First-principles data

4H-SiC in P6_3mc, #186, V_Si-F_C pair, 4H polytype, charge 0, spin 1/2, on the hexagonal site of C and the quasi-cubic site of Si, about C1 symmetry, nucleus: C with 4 Si at 1.88 to 1.90 Å, 2.93 Å from the atom with the most spin
functional: DD-PBE0 on HSE06 geometries
isotropic ¹³C hyperfine coupling constant: 13.0 MHz
¹³C anisotropic hyperfine parameter b (A∥ = a + 2b): 5.80 MHz
local spin population from Voronoi analysis: 0.049 electrons